Relaxed structures from a DFT study of interstitial Cu at the intrinsic stacking fault on (111) in SiC (F-43m)

They can include metastable forms, forms that only their symmetry keeps from distorting, and reference structures, such as a clean host or a free molecule. Many lattices were held, and may come from another functional. Learned potentials proposed many of the starting structures, and made any amorphous part.

A periodic cell with the fault and a point defect at one site (132 C, 1 Cu and 132 Si atoms, charge +1), relaxed in r2SCAN:
265
Lattice="9.2362 -5.3325 0 0 10.6651 0 0 0 27.6685" pbc="T T T"
C 7.697 -2.67 1.871
C 3.078 -0.005 1.871
C 6.156 -0.004 1.871
C 1.539 2.662 1.871
C 4.618 2.662 1.871
C 7.697 2.662 1.872
C -0.001 5.328 1.871
C 3.079 5.328 1.871
C 6.158 5.329 1.871
C 1.539 7.993 1.871
C 4.618 7.995 1.872
C 0 10.661 1.871
Si 4.617 -0.893 2.492
Si 7.696 -0.892 2.491
Si 0 1.773 2.491
Si 3.079 1.773 2.491
Si 6.157 1.774 2.492
Si 1.539 4.44 2.491
Si 4.619 4.44 2.491
Si 7.697 4.44 2.492
Si 0 7.105 2.492
Si 3.079 7.105 2.492
Si 6.158 7.106 2.492
Si 1.539 9.771 2.491
C 4.617 -0.892 4.382
C 7.694 -0.891 4.38
C 0 1.774 4.381
C 3.079 1.774 4.381
C 6.157 1.775 4.383
C 1.539 4.44 4.381
C 4.621 4.442 4.38
C 7.699 4.441 4.382
C -0.001 7.105 4.382
C 3.079 7.105 4.382
C 6.159 7.108 4.382
C 1.539 9.769 4.38
Si 6.155 -1.779 5
Si 9.233 -1.779 4.995
Si 1.54 0.881 4.995
Si 4.618 0.885 5.001
Si 7.694 0.886 5.001
Si 3.082 3.553 4.995
Si 6.16 3.553 5.001
Si 1.539 6.218 5.001
Si 4.621 6.219 5
Si 7.697 6.218 5.001
Si 0 8.881 5.001
Si 3.079 8.881 5
C 6.153 -1.778 6.892
C 9.231 -1.778 6.886
C 1.54 0.879 6.886
C 4.618 0.886 6.896
C 7.692 0.887 6.893
C 3.084 3.555 6.886
C 6.162 3.555 6.893
C 1.539 6.217 6.896
C 4.623 6.22 6.893
C 7.698 6.218 6.896
C 0.001 8.879 6.892
C 3.078 8.879 6.892
Si 7.689 -2.666 7.503
Si 3.079 -0.012 7.503
Si 6.156 -0.003 7.518
Si 9.229 0.001 7.503
Si 1.54 2.663 7.475
Si 4.626 2.667 7.503
Si 7.697 2.663 7.517
Si 3.086 5.334 7.503
Si 6.159 5.33 7.518
Si 1.54 7.994 7.518
Si 4.618 7.995 7.516
Si 0 10.653 7.503
C 1.54 2.663 9.328
C 7.67 -2.661 9.399
C 3.085 -0.03 9.399
C 6.157 -0.003 9.413
C 9.216 0.016 9.4
C 4.645 2.672 9.399
C 7.697 2.664 9.411
C 3.099 5.349 9.4
C 6.158 5.33 9.413
C 9.23 5.303 9.399
C 1.539 7.996 9.413
C 4.618 7.996 9.411
Si 9.152 -3.607 9.968
Si 4.628 -0.903 10.043
Si 7.691 -0.889 10.04
Si 3.164 1.726 9.968
Si 6.173 1.772 10.043
Si 9.232 1.789 10.043
Si 4.624 4.444 10.04
Si 7.687 4.43 10.043
Si 1.54 4.539 9.968
Si 3.084 7.122 10.043
Si 6.143 7.104 10.043
Si 1.54 9.767 10.04
Cu 1.538 2.663 11.292
C 4.62 -0.897 11.931
C 7.673 -0.878 11.929
C 6.163 1.776 11.932
C 9.232 1.779 11.932
C 7.695 4.436 11.932
C 4.642 4.455 11.93
C 3.083 7.112 11.932
C 6.152 7.109 11.932
C 1.539 9.746 11.93
C 9.172 -3.595 11.961
C 3.143 1.738 11.96
C 1.54 4.515 11.96
Si 6.147 -1.785 12.574
Si 9.154 -1.733 12.641
Si 1.539 0.791 12.641
Si 4.65 0.868 12.582
Si 7.696 0.898 12.574
Si 6.168 3.548 12.574
Si 9.227 3.546 12.574
Si 3.161 3.6 12.64
Si 4.619 6.23 12.574
Si 7.665 6.201 12.582
Si 1.539 6.255 12.582
Si 3.088 8.878 12.574
C 3.079 -1.779 14.462
C 6.158 -1.781 14.462
C 9.23 -1.776 14.491
C 1.539 0.88 14.491
C 4.625 0.883 14.465
C 7.698 0.887 14.462
C 3.085 3.556 14.491
C 6.157 3.552 14.462
C 9.235 3.554 14.462
C 1.539 6.228 14.465
C 4.617 6.22 14.462
C 7.689 6.215 14.465
Si 9.226 -3.563 15.109
Si 4.619 -0.893 15.104
Si 7.685 -0.884 15.115
Si 3.089 1.77 15.109
Si 6.16 1.776 15.104
Si 9.234 1.778 15.104
Si 4.63 4.449 15.115
Si 7.696 4.439 15.104
Si 1.539 4.453 15.109
Si 3.08 7.11 15.104
Si 6.155 7.109 15.104
Si 1.539 9.761 15.116
C 9.235 -3.558 16.989
C 4.617 -0.892 16.988
C 7.693 -0.889 16.993
C 3.08 1.775 16.989
C 6.158 1.776 16.988
C 9.235 1.775 16.988
C 1.539 4.443 16.989
C 4.621 4.444 16.993
C 7.697 4.441 16.988
C 3.079 7.108 16.988
C 6.157 7.109 16.988
C 1.539 9.77 16.993
Si 6.155 -1.78 17.621
Si 9.235 -1.779 17.62
Si 1.539 0.885 17.62
Si 4.619 0.885 17.62
Si 7.696 0.889 17.621
Si 3.08 3.553 17.62
Si 6.159 3.553 17.621
Si 9.235 3.551 17.622
Si 1.539 6.221 17.62
Si 4.619 6.221 17.621
Si 7.695 6.218 17.62
Si 3.08 8.884 17.621
C 6.157 -1.78 19.498
C 1.539 0.886 19.497
C 4.618 0.886 19.497
C 7.696 0.887 19.498
C 0 3.553 19.497
C 3.079 3.553 19.497
C 6.158 3.553 19.498
C 1.539 6.22 19.497
C 4.618 6.22 19.498
C 7.696 6.219 19.497
C -0.001 8.885 19.499
C 3.079 8.885 19.498
Si 7.696 -2.669 20.128
Si 3.079 -0.002 20.127
Si 6.157 -0.002 20.128
Si 1.539 2.664 20.127
Si 4.618 2.664 20.128
Si 7.696 2.664 20.129
Si 0 5.331 20.127
Si 3.078 5.331 20.127
Si 6.157 5.33 20.128
Si 1.539 7.996 20.128
Si 4.618 7.997 20.129
Si 0 10.663 20.127
C 7.697 -2.669 22.008
C 3.078 -0.003 22.008
C 6.157 -0.003 22.009
C 1.539 2.663 22.008
C 4.618 2.663 22.008
C 7.696 2.663 22.009
C 0 5.329 22.008
C 3.078 5.33 22.008
C 6.157 5.33 22.009
C 1.539 7.996 22.009
C 4.618 7.996 22.009
C 0 10.662 22.008
Si 4.618 -0.892 22.636
Si 7.696 -0.892 22.636
Si 0 1.774 22.635
Si 3.078 1.774 22.635
Si 6.157 1.774 22.636
Si 1.539 4.441 22.635
Si 4.618 4.441 22.636
Si 7.697 4.441 22.636
Si 0 7.107 22.636
Si 3.078 7.107 22.636
Si 6.157 7.107 22.636
Si 1.539 9.773 22.636
C 4.618 -0.893 24.519
C 7.697 -0.893 24.519
C 0 1.773 24.518
C 3.078 1.773 24.518
C 6.157 1.773 24.519
C 1.539 4.44 24.518
C 4.618 4.44 24.519
C 7.697 4.44 24.519
C 0 7.106 24.519
C 3.078 7.106 24.519
C 6.157 7.106 24.519
C 1.539 9.772 24.519
Si 6.157 -1.782 25.144
Si 1.539 0.885 25.144
Si 4.618 0.885 25.144
Si 7.696 0.885 25.144
Si 0 3.551 25.144
Si 3.078 3.551 25.143
Si 6.157 3.551 25.144
Si 1.539 6.217 25.144
Si 4.618 6.217 25.144
Si 7.697 6.217 25.144
Si 0 8.883 25.144
Si 3.078 8.883 25.144
C 6.157 -1.782 27.03
C 1.539 0.884 27.029
C 4.618 0.885 27.029
C 7.697 0.884 27.03
C 0 3.55 27.029
C 3.079 3.551 27.029
C 6.157 3.551 27.03
C 1.539 6.216 27.029
C 4.618 6.217 27.03
C 7.697 6.217 27.029
C 0 8.883 27.03
C 3.078 8.883 27.03
Si 7.697 -2.671 27.652
Si 3.079 -0.004 27.652
Si 6.157 -0.004 27.652
Si 1.539 2.662 27.652
Si 4.618 2.662 27.652
Si 7.697 2.662 27.653
Si 0 5.328 27.652
Si 3.079 5.328 27.652
Si 6.158 5.329 27.652
Si 1.539 7.994 27.652
Si 4.618 7.995 27.652
Si 0 10.661 27.652

A periodic cell with the fault and a point defect at one site (132 C, 1 Cu and 132 Si atoms, charge +1), relaxed in r2SCAN:
265
Lattice="9.2362 -5.3325 0 0 10.6651 0 0 0 27.6685" pbc="T T T"
Si 4.619 -2.666 0
Si 7.697 -2.666 0
Si 0 0 0
Si 3.079 0 0
Si 6.158 0 0
Si 1.54 2.666 0
Si 4.618 2.666 0
Si 7.697 2.666 0
Si 0 5.333 0
Si 3.079 5.333 0
Si 6.158 5.333 0
Si 1.54 7.999 0
C 4.618 -2.666 1.883
C 7.697 -2.666 1.883
C 0 0 1.883
C 3.079 0 1.883
C 6.158 0 1.883
C 1.54 2.666 1.883
C 4.618 2.666 1.883
C 7.697 2.666 1.883
C 0 5.332 1.883
C 3.079 5.333 1.883
C 6.158 5.333 1.883
C 1.54 7.999 1.883
Si 6.158 -3.555 2.508
Si 1.54 -0.889 2.508
Si 4.618 -0.889 2.508
Si 7.697 -0.889 2.508
Si 0 1.777 2.508
Si 3.079 1.777 2.508
Si 6.158 1.777 2.508
Si 1.54 4.444 2.508
Si 4.618 4.444 2.508
Si 7.697 4.444 2.508
Si 0 7.11 2.508
Si 3.079 7.11 2.508
C 6.158 -3.555 4.393
C 1.54 -0.889 4.393
C 4.618 -0.889 4.393
C 7.697 -0.889 4.393
C 0 1.777 4.393
C 3.079 1.777 4.393
C 6.157 1.777 4.393
C 1.54 4.444 4.393
C 4.618 4.444 4.393
C 7.697 4.444 4.393
C 0 7.11 4.393
C 3.079 7.11 4.393
Si 7.697 -4.444 5.016
Si 3.079 -1.777 5.017
Si 6.158 -1.777 5.016
Si 1.54 0.889 5.017
Si 4.618 0.889 5.017
Si 7.697 0.889 5.015
Si 0 3.555 5.016
Si 3.079 3.555 5.016
Si 6.158 3.555 5.016
Si 1.54 6.221 5.016
Si 4.618 6.222 5.016
Si 0 8.888 5.016
C 7.697 -4.444 6.903
C 3.079 -1.777 6.905
C 6.157 -1.777 6.904
C 1.54 0.889 6.905
C 4.618 0.889 6.905
C 7.697 0.889 6.903
C 0 3.555 6.903
C 3.079 3.555 6.904
C 6.157 3.555 6.903
C 1.54 6.222 6.903
C 4.618 6.222 6.903
C 0 8.888 6.904
Si 4.618 -2.666 7.524
Si 7.697 -2.666 7.523
Si 0 0 7.524
Si 3.079 0 7.526
Si 6.158 0 7.524
Si 1.539 2.667 7.524
Si 4.618 2.667 7.524
Si 7.697 2.667 7.524
Si 0 5.333 7.522
Si 3.079 5.333 7.524
Si 6.158 5.333 7.522
Si 1.539 7.999 7.524
C 4.618 -2.666 9.415
C 7.696 -2.665 9.413
C -0.001 0.001 9.415
C 3.079 0.001 9.418
C 6.158 0.001 9.415
C 1.539 2.667 9.415
C 4.619 2.667 9.415
C 7.697 2.667 9.413
C 0 5.333 9.411
C 3.079 5.332 9.413
C 6.158 5.333 9.411
C 1.539 7.999 9.415
Si 9.235 -3.553 10.032
Si 1.538 -0.889 10.033
Si 4.62 -0.889 10.033
Si 7.699 -0.888 10.031
Si 3.079 1.78 10.033
Si 6.159 1.779 10.032
Si 1.538 4.446 10.031
Si 4.62 4.446 10.031
Si 7.695 4.445 10.031
Si 0 7.109 10.031
Si 3.079 7.109 10.032
Si 6.158 7.109 10.031
C 9.233 -3.553 11.923
C 4.622 -0.89 11.927
C 7.701 -0.888 11.922
C 3.079 1.783 11.927
C 6.161 1.78 11.924
C 9.234 1.774 11.922
C 1.537 4.448 11.922
C 4.621 4.448 11.922
C 7.692 4.445 11.922
C 3.079 7.107 11.924
C 6.159 7.107 11.922
C 1.536 9.775 11.927
Si 6.17 -1.784 12.535
Si 1.535 0.892 12.539
Si 4.623 0.892 12.539
Si 9.224 3.549 12.535
Si 3.079 3.57 12.535
Si 3.079 8.883 12.539
Si 7.696 0.887 12.552
Si 0.002 3.556 12.552
Si 6.155 3.556 12.552
Si 1.538 6.223 12.552
Si 4.62 6.223 12.552
Si 7.697 6.22 12.552
C 6.196 -1.799 14.429
C 1.529 0.895 14.439
C 4.628 0.896 14.439
C 9.198 3.534 14.429
C 3.079 3.6 14.429
C 3.079 8.877 14.439
C 7.694 0.883 14.452
C 0.007 3.557 14.451
C 6.151 3.557 14.452
C 1.535 6.227 14.452
C 4.622 6.228 14.452
C 7.699 6.216 14.451
Si 4.686 -0.927 15.018
Si 3.079 1.856 15.018
Si 1.472 9.738 15.018
Si 9.23 -3.551 15.08
Si 7.711 -0.889 15.084
Si 6.164 1.782 15.08
Si 9.228 1.767 15.084
Si 7.683 4.443 15.084
Si 1.534 4.457 15.084
Si 4.624 4.457 15.084
Si 3.079 7.104 15.08
Si 6.165 7.099 15.084
Cu 3.079 -0.001 16.393
C 9.208 -3.538 16.977
C 4.685 -0.926 17.001
C 7.703 -0.888 16.979
C 6.186 1.795 16.977
C 9.233 1.773 16.979
C 3.079 1.855 17.001
C 1.536 4.45 16.979
C 4.621 4.45 16.979
C 7.691 4.445 16.979
C 3.079 7.079 16.978
C 6.16 7.106 16.978
C 1.472 9.739 17.001
Si 6.191 -1.796 17.625
Si 7.708 0.884 17.615
Si 9.202 3.536 17.626
Si -0.001 3.568 17.615
Si 3.079 3.595 17.625
Si 6.158 3.569 17.615
Si 1.529 6.215 17.615
Si 4.629 6.215 17.615
Si 7.686 6.216 17.615
Si 1.449 0.942 17.682
Si 4.709 0.942 17.681
Si 3.079 8.784 17.682
C 6.164 -1.781 19.505
C 1.532 0.894 19.527
C 4.626 0.894 19.527
C 7.697 0.888 19.498
C 0.002 3.557 19.498
C 3.079 3.563 19.505
C 6.156 3.557 19.498
C 9.23 3.552 19.505
C 1.538 6.223 19.498
C 4.62 6.223 19.498
C 7.697 6.22 19.498
C 3.079 8.88 19.527
Si 4.63 -2.672 20.146
Si 7.703 -2.669 20.138
Si 3.079 0.001 20.14
Si 6.169 -0.006 20.146
Si 1.539 2.681 20.146
Si 4.619 2.681 20.146
Si 7.691 2.664 20.138
Si 0 5.333 20.135
Si 3.079 5.34 20.138
Si 6.158 5.333 20.135
Si 9.225 5.327 20.146
Si 1.528 7.993 20.146
C 4.621 -2.667 22.021
C 7.7 -2.667 22.017
C 3.079 0.001 22.016
C 6.16 -0.001 22.021
C 1.54 2.67 22.021
C 4.618 2.67 22.021
C 7.695 2.665 22.017
C 0 5.333 22.015
C 3.079 5.336 22.017
C 6.158 5.333 22.015
C 9.234 5.331 22.021
C 1.537 7.998 22.021
Si 6.161 -3.556 22.651
Si 1.538 -0.889 22.651
Si 4.62 -0.889 22.651
Si 7.7 -0.89 22.651
Si 0.001 1.778 22.651
Si 3.079 1.78 22.651
Si 6.157 1.778 22.651
Si 9.234 1.777 22.651
Si 1.54 4.447 22.651
Si 4.618 4.448 22.651
Si 7.695 4.443 22.651
Si 3.079 7.111 22.651
C 6.159 -3.555 24.53
C 1.54 -0.888 24.529
C 4.618 -0.888 24.529
C 7.698 -0.889 24.53
C 0.001 1.777 24.53
C 3.079 1.778 24.529
C 6.158 1.778 24.53
C 1.54 4.445 24.53
C 4.618 4.445 24.53
C 7.696 4.443 24.53
C -0.001 7.11 24.53
C 3.079 7.111 24.53
Si 7.698 -4.444 25.16
Si 3.079 -1.777 25.16
Si 6.158 -1.777 25.159
Si 1.54 0.889 25.16
Si 4.618 0.889 25.16
Si 7.697 0.888 25.16
Si 0.001 3.555 25.16
Si 3.079 3.556 25.159
Si 6.157 3.555 25.16
Si 1.54 6.222 25.16
Si 4.619 6.222 25.16
Si 0 8.888 25.159
C 7.697 -4.444 27.041
C 3.079 -1.777 27.041
C 6.158 -1.777 27.04
C 1.54 0.889 27.041
C 4.619 0.889 27.04
C 7.697 0.889 27.041
C 0.001 3.555 27.041
C 3.079 3.555 27.04
C 6.158 3.555 27.041
C 1.54 6.222 27.041
C 4.619 6.222 27.041
C 0 8.888 27.04

A periodic cell with the fault and a point defect at one site (132 C, 1 Cu and 132 Si atoms, charge +1), relaxed in r2SCAN:
265
Lattice="9.2362 -5.3325 0 0 10.6651 0 0 0 27.6685" pbc="T T T"
C 4.619 -2.665 1.879
C 7.698 -2.666 1.879
C 0.001 0.001 1.879
C 3.08 0.001 1.877
C 6.159 0.001 1.879
C 1.54 2.667 1.879
C 4.619 2.667 1.878
C 7.698 2.667 1.879
C 0.001 5.333 1.879
C 3.08 5.333 1.879
C 6.158 5.333 1.879
C 1.54 8 1.879
Si 6.158 -3.554 2.502
Si 1.541 -0.888 2.501
Si 4.619 -0.888 2.501
Si 7.698 -0.888 2.502
Si 0.001 1.778 2.502
Si 3.08 1.778 2.501
Si 6.158 1.778 2.502
Si 1.54 4.444 2.502
Si 4.619 4.445 2.502
Si 7.698 4.444 2.502
Si 0.001 7.111 2.502
Si 3.08 7.111 2.502
C 6.157 -3.554 4.39
C 1.54 -0.888 4.389
C 4.618 -0.888 4.389
C 7.697 -0.888 4.39
C 0 1.778 4.39
C 3.079 1.777 4.389
C 6.158 1.778 4.39
C 1.54 4.444 4.39
C 4.619 4.444 4.39
C 7.697 4.445 4.389
C 0.001 7.111 4.389
C 3.079 7.111 4.39
Si 7.696 -4.443 5.011
Si 3.079 -1.777 5.01
Si 6.157 -1.776 5.009
Si 1.54 0.889 5.01
Si 4.619 0.89 5.01
Si 7.698 0.89 5.011
Si 0 3.556 5.011
Si 3.079 3.554 5.009
Si 6.158 3.556 5.011
Si 1.54 6.221 5.011
Si 4.618 6.221 5.011
Si 0.001 8.889 5.009
C 7.695 -4.443 6.901
C 3.078 -1.777 6.9
C 6.155 -1.776 6.899
C 9.234 -1.777 6.901
C 1.539 0.889 6.9
C 4.618 0.889 6.9
C 7.698 0.89 6.901
C 3.078 3.553 6.899
C 6.159 3.556 6.901
C 1.539 6.22 6.901
C 4.617 6.22 6.901
C 0.002 8.889 6.899
Si 9.235 -5.331 7.518
Si 7.692 -2.664 7.518
Si 3.079 0 7.518
Si 6.158 0.001 7.518
Si 1.537 2.667 7.518
Si 4.62 2.667 7.517
Si 7.7 2.669 7.518
Si 0 5.332 7.523
Si 3.078 5.328 7.518
Si 6.157 5.333 7.523
Si 1.539 7.997 7.518
Si 4.617 7.998 7.518
C 9.233 -5.33 9.411
C 7.687 -2.662 9.409
C 3.078 -0.001 9.412
C 6.159 0.003 9.411
C 1.535 2.666 9.41
C 4.622 2.666 9.41
C 7.705 2.671 9.409
C -0.001 5.332 9.417
C 3.078 5.322 9.409
C 6.157 5.332 9.416
C 1.54 7.995 9.411
C 4.616 7.995 9.411
Si 9.223 -3.548 10.016
Si 4.621 -0.891 10.02
Si 7.695 -0.887 10.036
Si 3.078 1.781 10.019
Si 6.169 1.784 10.016
Si 1.537 4.441 10.035
Si 4.619 4.441 10.035
Si 7.697 4.446 10.036
Si 0.002 7.109 10.036
Si 3.078 7.095 10.016
Si 6.154 7.109 10.036
Si 1.535 9.774 10.02
C 9.197 -3.533 11.907
C 4.629 -0.895 11.915
C 7.694 -0.883 11.93
C 3.079 1.79 11.915
C 6.196 1.8 11.907
C 1.535 4.438 11.93
C 4.622 4.439 11.93
C 7.699 4.45 11.931
C 0.006 7.109 11.931
C 3.078 7.066 11.907
C 6.15 7.109 11.931
C 1.527 9.77 11.916
Si 1.471 0.929 12.498
Si 4.686 0.928 12.497
Si 3.078 8.808 12.497
Si 6.163 -1.781 12.559
Si 9.228 -1.766 12.563
Si 7.71 0.889 12.563
Si 3.079 3.562 12.558
Si 6.165 3.566 12.563
Si 9.229 3.551 12.559
Si 1.533 6.209 12.563
Si 4.623 6.209 12.563
Si 7.683 6.222 12.563
Cu 3.079 -0.001 13.865
C 6.185 -1.793 14.457
C 9.234 -1.773 14.458
C 1.474 0.927 14.48
C 4.684 0.927 14.479
C 7.702 0.888 14.458
C 9.209 3.54 14.457
C 3.079 3.587 14.456
C 6.16 3.561 14.458
C 1.536 6.217 14.458
C 4.622 6.217 14.457
C 7.691 6.221 14.458
C 3.079 8.811 14.48
Si 9.203 -3.536 15.107
Si 7.708 -0.884 15.098
Si 6.191 1.797 15.107
Si 9.235 1.766 15.099
Si 7.686 4.449 15.098
Si 1.53 4.451 15.098
Si 4.628 4.451 15.099
Si 3.078 7.071 15.107
Si 6.159 7.098 15.099
Si 4.708 -0.94 15.166
Si 3.079 1.881 15.165
Si 1.45 9.725 15.165
C 6.157 -3.556 16.988
C 9.23 -3.551 16.991
C 4.626 -0.892 17.016
C 7.698 -0.888 16.988
C 3.079 1.785 17.015
C 6.165 1.782 16.99
C 1.539 4.443 16.988
C 4.62 4.443 16.989
C 7.697 4.445 16.988
C 0.002 7.11 16.988
C 3.08 7.102 16.991
C 1.533 9.772 17.015
Si 6.171 -1.785 17.637
Si 1.53 0.894 17.63
Si 4.629 0.895 17.63
Si 7.7 0.888 17.624
Si 9.224 3.548 17.637
Si 0 3.558 17.624
Si 3.079 3.569 17.637
Si 6.159 3.558 17.625
Si 1.538 6.219 17.625
Si 4.621 6.219 17.625
Si 7.695 6.221 17.625
Si 3.079 8.876 17.63
C 7.698 -4.444 19.502
C 3.08 -1.779 19.504
C 6.163 -1.779 19.509
C 1.539 0.89 19.503
C 4.621 0.89 19.503
C 7.699 0.889 19.502
C 0.002 3.556 19.502
C 3.081 3.56 19.509
C 6.159 3.557 19.502
C 9.235 3.554 19.509
C 1.54 6.221 19.502
C 4.62 6.222 19.502
Si 4.621 -2.667 20.137
Si 7.702 -2.667 20.138
Si 0 0 20.137
Si 3.08 0.001 20.134
Si 6.161 0.001 20.137
Si 1.54 2.668 20.137
Si 4.621 2.669 20.137
Si 7.696 2.665 20.138
Si 0.002 5.333 20.136
Si 3.08 5.336 20.138
Si 6.159 5.333 20.136
Si 1.54 7.997 20.137
C 4.621 -2.665 22.016
C 7.701 -2.666 22.016
C 0.002 0.001 22.015
C 3.081 0.001 22.014
C 6.16 0.001 22.015
C 1.541 2.668 22.015
C 4.621 2.668 22.016
C 7.698 2.667 22.016
C 0.002 5.334 22.015
C 3.081 5.335 22.016
C 6.16 5.334 22.015
C 1.541 7.999 22.016
Si 6.16 -3.554 22.645
Si 1.541 -0.888 22.644
Si 4.62 -0.888 22.644
Si 7.699 -0.888 22.645
Si 0.003 1.778 22.646
Si 3.081 1.779 22.644
Si 6.159 1.779 22.646
Si 1.541 4.445 22.645
Si 4.62 4.446 22.645
Si 7.699 4.445 22.645
Si 0.001 7.111 22.646
Si 3.081 7.112 22.646
C 6.16 -3.554 24.526
C 1.542 -0.888 24.525
C 4.62 -0.887 24.525
C 7.699 -0.888 24.526
C 0.002 1.778 24.527
C 3.081 1.778 24.526
C 6.16 1.779 24.526
C 1.541 4.445 24.526
C 4.62 4.445 24.526
C 7.699 4.445 24.526
C 0.002 7.111 24.526
C 3.081 7.111 24.527
Si 7.699 -4.443 25.154
Si 3.081 -1.776 25.153
Si 6.159 -1.776 25.154
Si 1.542 0.89 25.153
Si 4.62 0.89 25.153
Si 7.699 0.89 25.154
Si 0.002 3.556 25.154
Si 3.081 3.556 25.154
Si 6.16 3.556 25.153
Si 1.541 6.222 25.154
Si 4.62 6.223 25.154
Si 0.002 8.889 25.154
C 7.698 -4.443 27.037
C 3.08 -1.777 27.036
C 6.159 -1.777 27.037
C 1.541 0.89 27.036
C 4.619 0.89 27.036
C 7.698 0.889 27.037
C 0.001 3.556 27.037
C 3.08 3.556 27.037
C 6.159 3.556 27.037
C 1.541 6.222 27.037
C 4.619 6.222 27.037
C 0.002 8.888 27.037
Si 4.619 -2.666 27.662
Si 7.698 -2.666 27.662
Si 0.001 0.001 27.662
Si 3.08 0.001 27.661
Si 6.158 0.001 27.662
Si 1.54 2.667 27.662
Si 4.619 2.667 27.662
Si 7.698 2.667 27.661
Si 0.001 5.333 27.662
Si 3.08 5.333 27.662
Si 6.159 5.333 27.662
Si 1.541 8 27.662
